Calculated properties

DFT-PBEsol run on La2CrMoO8 [C2] finished: heat of formation = -2.69 eV per atom
N12-SX run on HgTe [F-43m] finished: computed bandgap energy = 0.00 eV; vs experiment: band gap 0.0 eV (zincblende, 298 K, zero-gap, direct)
DFT-r2SCAN run on Ca2O2Cl3 [C2/m, monoclinic], uniaxial [100] strain of -1% finished: lattice constant a = 12.28 Å, lattice parameter b = 4.051 Å, ρ = 2.395 g/cm³, mean nearest-neighbour (NN) spacing = 2.238 Å
DFT-r2SCAN run on Cd2Sn3O8 [C2/m, monoclinic], at 4.5 GPa finished: longest Cd bond length in the first coordination shell = 2.387 Å, change in cell volume = -3.659 %
MACE-MPA-0 (machine-learned potential) run on platinum digermanide (PtGe2) [Fm-3m, cubic], lattice parameters set to PtSn2 values (remark: without LO-TO splitting) finished: highest-frequency Γ mode without LO–TO splitting = 92 cm-1
DFT-r2SCAN run on TaCu3 [Pm-3m, cubic] finished: ρ = 11.44 g/cm³, mean nearest-neighbour (NN) spacing = 2.672 Å, lattice constant a = 3.778 Å, mean distance d_avg of the 12 nearest atoms from the Ta site = 2.672 Å
rVV10 run on silicon(IV) bromide (SiBr4) [I-42m, tetragonal], at 1 GPa finished: computed direct gap Eg,dir = 3.562 eV
DFT-HSE06 run on SrCa2Ga [P4/mmm, tetragonal] finished: bulk modulus B = 21 GPa
HSE06+BSE run on calcium dioxide (CaO2) [Immm, orthorhombic] finished: binding energy Eb of the lowest-energy direct exciton = 2.234 eV
PET-OMat-S (machine-learned potential) run on KGeBi [R3m] finished: heat of formation = -0.17 eV per atom
DFT-r2SCAN run on Lu4SnC2As [P-6m2, hexagonal] finished: electronic density of states near the Fermi level (within about 0.2 eV) = 0.215 states/eV per atom, shear modulus (VRH average) = 65.22 GPa, Hill-averaged Young's modulus = 159.5 GPa, single-crystal elastic constant C11 = 176.2 GPa, single-crystal elastic constant C12 = 62.96 GPa, single-crystal elastic constant C13 = 43.58 GPa
DFT-PBEsol run on LiYAuIn [F-43m, cubic], lattice parameters set to LiYAuAl values (remark: without LO-TO splitting) finished: highest-frequency Γ mode without LO–TO splitting = 345 cm-1
DFT-r2SCAN run on RbAg3TeSe [P3m1, trigonal] finished: heat of formation = -0.46 eV per atom
SevenNet-l3i5 (machine-learned potential) run on Fe2PtPd [P4/mmm], +1.6% biaxial strain in the (001) plane finished: softest optical mode frequency at q = 0 (negative if unstable) = -74.02 cm-1
PET-OMat-S (machine-learned potential) run on Ba2CaSe3 [P-3m1, trigonal] finished: single-crystal elastic constant C44 = 29.34 GPa, Poisson's ratio νH in the Hill approximation = 0.254, aggregate compressional wave velocity VP = 3.900 km s⁻¹, transverse elastic wave velocity in the polycrystal = 2.240 km s⁻¹, θD from elastic constants = 229.6 K
DFT-r2SCAN run on CsSrH2F [P4/mmm, tetragonal], (001) plane strained biaxially by +1% finished: strain energy = 0.702 meV/atom, avg. in-plane stress (+ = tension) = 0.490 GPa
vdW-DF-cx run on VMo2P3 [R32, rhombohedral] finished: electronic density of states near the Fermi level (within about 0.4 eV) = 0.518 states/eV per atom
DFT-HSE06 run on Sn7STe6 [R-3m, rhombohedral] (remark: doubtful: the gap is so narrow that the bands may be crossed or inverted) finished: computed direct gap Eg,dir = 0.151 eV
r2SCAN+D3(BJ) run on BaCdB2O5 [C2] (remark: without LO-TO splitting) finished: highest-frequency Γ mode without LO–TO splitting = 1334 cm-1
PBEsol+DMFT run on CaCo2Si2 [I4/mmm] finished: long-time d-shell moment in the paramagnet (maximum over sites) = 0.081 Bohr magnetons, largest instantaneous d-shell magnetic moment = 1.350 Bohr magnetons, mass enhancement m*/m = 1.212
DFT-PBEsol run on TlCdInI6 [P312, trigonal] finished: bulk modulus B = 16 GPa
HISS run on ZrVC [Cmmm] finished: computed bandgap energy = 0.00 eV
DFT-PBEsol run on AgHfPO5 [C2/c] finished: heat of formation = -2.35 eV per atom
MACE-MPA-0 (machine-learned potential) run on Mg2HgZnS4 [P3m1, trigonal] finished: average volume per atom = 23.4 A^3/atom
DFT-r2SCAN run on 2H-gold (remark: doubtful) finished: energy relative to fcc = 2.50 meV/atom
DFT-HSE06 run on Ag2ZnGeTe4 [I-4, tetragonal] finished: computed direct gap Eg,dir = 0.911 eV, hole eff. mass (directional harmonic avg.) = 0.186 m₀
HSE06+D3(BJ) run on 1T-VSe2 [P-3m1], -1.6% biaxial strain in the (0001) plane finished: electronic density of states near the Fermi level (within about 0.2 eV) = 0.107 states/eV per atom, spin polarization P close to the Fermi level = 38.15 %, largest on-site spin moment = 1.409 Bohr magnetons
DFT-r2SCAN run on YSi2 [P6/mmm] finished: softest optical mode frequency at q = 0 (negative if unstable) = 134.3 cm-1
DFT-HSE06 run on Cd4Cu [I4/mmm], on the lattice of Au4Cu finished: electronic density of states near the Fermi level (within about 0.2 eV) = 0.236 states/eV per atom
DFT-PBEsol run on Ge2Si2C [R3m, rhombohedral], (0001) plane strained biaxially by -1.2% finished: average volume per atom = 16.5 A^3/atom
DFT-r2SCAN run on La2AgAu [Amm2, orthorhombic] finished: average volume per atom = 28.2 A^3/atom
PET-MAD-S 1.6 (machine-learned potential) run on FrK2TaO4 [I-42m, tetragonal] finished: single-crystal elastic constant C44 = 6.81 GPa, Poisson's ratio νH in the Hill approximation = 0.377, aggregate compressional wave velocity VP = 3.125 km s⁻¹, transverse elastic wave velocity in the polycrystal = 1.389 km s⁻¹, θD from elastic constants = 166.1 K